PBEsol on HSE06 geometries predicts that a complex of Sn replacing Zn and a vacant Zn site (Sn<sub>Zn</sub>–Va<sub>Zn</sub>) in wurtzite OZn (charge +1, spin 1/2, about C1 symmetry, nucleus: Zn with 4 O at 1.94 to 2.00 Å, 2.0 Å from the atom with the most spin) (remark: the isotropic part lacks core polarization) has a ⁶⁷Zn isotropic hyperfine interaction A<sub>iso</sub> of -14.5 MHz and an axial component (A∥ − A<sub>iso</sub>)/2 of the ⁶⁷Zn hyperfine tensor of -2.31 MHz.
r2SCAN on HSE06 geometries predicts that a complex of Al replacing Ga and a vacant Ga site (Al<sub>Ga</sub>–Va<sub>Ga</sub>) in monoclinic GaInO<sub>4</sub>Zn (space group #10) (Ga and Zn ordered in rows, charge -2, spin 1/2, about Cs symmetry, nucleus: Zn with 5 O at 1.99 to 2.08 Å, 2.08 Å from the atom with the most spin, mean of 2 alike) (remark: the isotropic part lacks core polarization) has a ⁶⁷Zn isotropic hyperfine interaction A<sub>iso</sub> of -9.43 MHz and an axial component (A∥ − A<sub>iso</sub>)/2 of the ⁶⁷Zn hyperfine tensor of -0.58 MHz.